Computed values

crystal  space group  case  theory  remark  result
CoNi<sub>2</sub>  Cmcm  -  DFT-r2SCAN  -  lowest optical phonon frequency at Γ (imaginary shown as negative) 182.9 cm-1
SrGeS2O8  R-3m  -  MACE-MPA-0 (machine-learned potential)  -  lowest optical phonon frequency at Γ (imaginary shown as negative) -76.11 cm-1
Hf<sub>3</sub>FeCo<sub>2</sub>  P-3m1  -  MACE-MPA-0 (machine-learned potential)  -  lowest optical phonon frequency at Γ (imaginary shown as negative) 65.42 cm-1
Y<sub>3</sub>Pd<sub>3</sub>CdIn<sub>2</sub>  Amm2  -  PET-OMat-S (machine-learned potential)  -  lowest optical phonon frequency at Γ (imaginary shown as negative) 72.47 cm-1
Hf<sub>3</sub>IrPdIn<sub>3</sub>  P-6  -  SevenNet-l3i5 (machine-learned potential)  -  lowest optical phonon frequency at Γ (imaginary shown as negative) 52.10 cm-1
C<sub>2</sub>H<sub>6</sub>Cd  P2<sub>1</sub>/c  at 6 GPa  HSE06+D3(BJ)  -  lowest optical phonon frequency at Γ (imaginary shown as negative) 40.48 cm-1
C<sub>34</sub>H<sub>42</sub>N<sub>6</sub>NiS<sub>4</sub>  P-1  at 0.5 GPa  rVV10  doubtful: the cell isn't fully relaxed  lowest optical phonon frequency at Γ (imaginary shown as negative) 37.62 cm-1
Ta<sub>4</sub>Si<sub>3</sub>P  R-3m  -  DFT-PBEsol  -  lowest optical phonon frequency at Γ (imaginary shown as negative) 75.16 cm-1
YCo<sub>2</sub>B<sub>2</sub>  Fddd  -  MACE-MPA-0 (machine-learned potential)  -  lowest optical phonon frequency at Γ (imaginary shown as negative) 107.2 cm-1
SbTeSe<sub>3</sub>  P2<sub>1</sub>/m  -  DFT-PBEsol  -  lowest optical phonon frequency at Γ (imaginary shown as negative) -50.10 cm-1; reflectance at 589 nm 47.73 %; optical constant n at 589 nm 3.519; imaginary part of the refractive index at 589 nm 2.550; optical constant n at 193 nm 1.069; imaginary part of the refractive index at 193 nm 1.577
C<sub>20</sub>H<sub>12</sub>N<sub>4</sub>S<sub>4</sub>  C2/c  at 3 GPa  PET-OMat-S+D3(BJ) (machine-learned potential)  -  lowest optical phonon frequency at Γ (imaginary shown as negative) 35.81 cm-1
Ga<sub>2</sub>Te<sub>5</sub>  C2/m  -  MACE-MPA-0 (machine-learned potential)  doubtful: it relaxed to a cell whose proportions differ from the given one's by over 8%  lowest optical phonon frequency at Γ (imaginary shown as negative) 27.15 cm-1